Simulation summary

Sn2Li2Te3 (space group P2_1/c, monoclinic) was studied in PBEsol, where its average of the 7 shortest interatomic distances from the Li site equals 3.011 Å.